First-principles data

OsCsNO3 [Pnma, No. 62], chlorine-for-oxygen substitution (Cl_O) (3-fold site), 1 in 12 by GGA-PBEsol → net spin moment of the cell 1 μB, largest spin moment on one atom 0.300 μB